At the r2SCAN with semicore states level, a Zn atom (bonded to 4 O at 1.88 to 2.05 Å) in amorphous gallium zinc oxide with an atomic Ga:Zn ratio of 1:5 (defect-free, quenched sample 6) (remark: such values missed their lab check; a learned potential made the glass) shows a ⁶⁷Zn quadrupolar coupling constant C_Q of 20.5 MHz.
According to HSE06-D3(BJ)//r2SCAN+rVV10, the reaction SiH3Cl(g) → SiH2Cl* + H* (dissociative adsorption) at two top atoms that face each other across a trough (bare Si and bare Si) on otherwise H-covered Si(110) (1.25 nm² cell) (remark: not checked against measurements) has a reactant adsorption energy (negative if bound) of -0.37 eV and an E(product) − E(separated reactants) of -2.60 eV.
At the TASK on r2SCAN geometries level, In$_2$O$_3$ in the Ia-3 structure with 1.56% substitution of In by Zr (4.8×10²⁰ cm⁻³) (periodic array of neutral dopants, site beside 6 O, at the undoped r2SCAN lattice, site symmetry 2, no spin-orbit coupling) (remark: not checked against measurements; another form is close in energy, and other methods may prefer it) shows a VBM energy of the doped crystal relative to the pristine VBM, after alignment at the host cores of -0.025 eV, a retained spectral weight at the valence band maximum (VBM) of 96 %, a Zr-projected weight of the valence-band edge of 0.0 %, an energy shift of the bottom of the conduction band on doping, with the cores of the host atoms lined up of 0.005 eV, an unfolded weight at the conduction band edge E$_c$ of 99 % and an atom-projected weight of Zr at the conduction band edge E$_C$ of 0.2 %.
According to B3LYP-D4/C-PCM, the transition state in the aqueous cleavage of the Si-Si bond of SiH(SiH3)2-SiH3 (a cluster model of silicon) by water (4 further explicit waters, in pure water, direct path with no adduct; at this point: Si-O forms, Si-Si breaks and H transfer) has a Si–Si(leaving group) distance of 3.040 Å, a modulus of the imaginary frequency ω$_i$ of 95 1/cm, a d(Si–O) of the forming bond of 1.727 Å and a forming bond–leaving group bond angle of 80 deg.
According to HSE06-D3(BJ)//r2SCAN+rVV10, the etch step (*Ge)2(*GeCl)SiCl + Cl(g) → (*Ge)2SiCl2 + *GeCl• (Cl• breaking the Si-Ge dimer bond, from the Si side) on Si0.5Ge0.5(100)-(2×1), with one Cl on each dimer atom (at a site where one Si atom starts bonded to Cl at 2.04, Ge at 2.38, Ge at 2.39, Ge at 2.46 Å, 1.22 nm² cell) (remark: not checked against measurements; one random arrangement of the alloy; without the halogen atom's spin-orbit coupling) has a reactant adsorption energy before reaction (negative means binding) of -0.20 eV and an energy of the product relative to the separated reactants of -1.86 eV.
According to a mean-field microkinetic model on rev-vdW-DF2 (worse than guessing on published processes), thermal ALD of RuSi on Ru/Si-terminated CsCl-type RuSi(110) from RuCp2, then SiCl4, then H2 (doses: 10 Pa for 2 s then 100 Pa for 10 s then 100 Pa for 10 s, with 5 s purges) (remark: this model missed its lab check; growth from the precursor alone may be false; the model has no sink for the precursor's carbon, so any that stays limits growth; self-limited growth, off the film's composition, with solid SiC favoured) has a net growth per cycle of ruthenium at a deposition temperature of 300 °C of 0.82 atoms/nm² and a net growth per cycle of silicon at a deposition temperature of 300 °C of 1.2 atoms/nm².
At the HSE06 ΔSCF level, a Zn atom (bonded to 2 O at 2.00 to 2.15 Å and 1 Al at 2.77 Å; 1.2 Å from the defect's centre; 0.6 Å into the amorphous InGaZn4O7 from the interface) at an O vacancy (charge 0; 0.1 Å into the amorphous Al2O3 from the interface) in a stack of amorphous Al$_2$O$_3$ film on amorphous InGaZn$_4$O$_7$ (remark: atoms' shifts narrowly missed their lab check; one small model of the interface; includes a wider rearrangement of the stack) shows a Zn 2p binding energy shift relative to the average inside the defect-free amorphous InGaZn$_4$O$_7$ of 0.01 eV.
According to r2SCAN+rVV10, the removal of one surface atom as IrO2(g) on initially bare Ir(100), after adsorbing 3.4 O per nm² (1.18 nm² cell) (remark: not checked against measurements; an upper bound) has an E$_{rem}$, lowest value among the sites found, any ligands sourced from the surface of 7.19 eV.
At the DFT-HSE06 level, oxygen vacancy near the HfO$_2$/Ge(001) interface (0.2 Å into the amorphous HfO2 from interface 2, the lower (001) face of Ge against HfO2, at a site bonded to 2 Ge + 1 Hf) (remark: one site in one model; shallow levels aren't counted; includes a wider rearrangement of the stack) shows a stable charge state throughout the Ge band gap of 0.00 e.
According to ωB97M-V/SMD//B3LYP-D4 with 12 explicit outer waters, the equilibrium [Sb(OH)$_6$]⁻ + C$_3$H$_4$O$_4$ ⇌ [Sb(C$_3$H$_2$O$_4$)(OH)$_4$]⁻ + 2 H$_2$O in aqueous solution (ligand, in any protonation state: malonate) (remark: not checked against measurements, and ωB97M-V/SMD's mean absolute error on binding constants is 2.5 log units) has a logarithm of the equilibrium constant (log_10 K) at 25 °C of 5.4 and a standard Gibbs free energy of reaction at 25 °C of -30.8 kJ/mol.
According to r2SCAN+rVV10 on r2SCAN geometries, amorphous Si$_2$N$_2$O with one added Sr atom (charge 0, mean over cells' lowest sites) (remark: not checked against measurements; a learned potential made the glass; the guest binds to a flaw of the glass in some cells; the glass settled further in some cells) has a solution energy with respect to elemental bulk Sr of -2.26 eV and a formation energy with μ_Sr set to the energy of an isolated Sr atom of -4.24 eV.
At the r2SCAN molecular dynamics level, the recoil ejection of TiCl from the surface of initially bare TiN(100), then modified (N replaced by 3 Cl: 2.8 per nm²) (kick along the outward normal to the group TiCl as a whole with ligands that it shared with its neighbours, which has 1 Ti-N, 3 Ti-Cl and 1 Cl-Ti bonds to the surface and whose Ti lies 0.48 Å below the highest atom, 0.71 nm² cell at 0 K, one trajectory after a recoil of 10.74 eV) shows an outward z-displacement of TiCl at time 10.28 fs of 0.500 Å, an outward z-displacement of TiCl at time 21.52 fs of 1.01 Å, an outward z-displacement of TiCl at time 32.94 fs of 1.51 Å, an outward z-displacement of TiCl at time 46.29 fs of 2.05 Å, an outward z-displacement of TiCl at time 59.53 fs of 2.55 Å and an outward z-displacement of TiCl at time 74.53 fs of 3.05 Å.
At the DFT (LDA) level, wurtzite Al$_{0.75}$Sc$_{0.25}$N doped with O (6.25% of anion sites), charge-compensated by cation vacancies (2.08% of cation sites) ((0001) film at -2% biaxial strain, one quasi-random Al35Sc12N45O3 cell, uniform polarization reversal through the layered hexagonal structure) (remark: the same calculation in r2SCAN+rVV10 missed its lab check; real films switch at far lower fields) shows a forward intrinsic coercive field (maximum-slope estimate from the switching path) of 34.2 MV/cm and a homogeneous-switching coercive field from the path's steepest slope, backward of 33.3 MV/cm.
At the optB88-vdW on rev-vdW-DF2 geometries level, an ordered monolayer of the thiol C11H24S (R-SH → RS* + ½ H2, R = undecyl) on pristine Ni(111) (remark: not checked against measurements; a small difference, which magnifies errors) shows a differential reaction energy per molecule from 3.85 to 4.81 molecules/nm² (negative = favorable) of -3.0 eV and a differential reaction energy per molecule from 4.81 to 5.50 molecules/nm² (negative = favorable) of -2.9 eV.
At the DFT-r2SCAN level, a Zn atom (bonded to 4 O; 3.76 Å from the defect) at interstitial H (charge -1; as H on metal; nearest metals Ga at 1.6 Å, In at 2.3 Å, Zn at 2.7 Å, In at 2.8 Å and In at 3.3 Å) in a-InGaZnO (In:Ga:Zn = 3:2:1) (remark: not checked against measurements; a learned potential made the glass; usually not the lowest form at this charge; without the cell's charged background, about 0.2 eV higher per unit of positive charge; with the core hole its sign may differ) shows a Zn 1s BE shift (initial state only) vs. mean Zn BE of the defect-free film of 0.46 eV and an initial-state Zn 1s core-level binding energy shift relative to the same atom in the defect-free structure of 0.09 eV.
At the r2SCAN+rVV10 level, acetic acid adsorbed on fluorinated α-Al2O3(1-102), with 8.2 terminal F and 8.2 bridging F per nm² (coverage 0.82 per nm², intact) (remark: not checked against measurements; the surface is metastable, as it has a lower form; a bond of the surface opens) shows a ΔE$_{ads}$ (negative means binding) of -2.51 eV.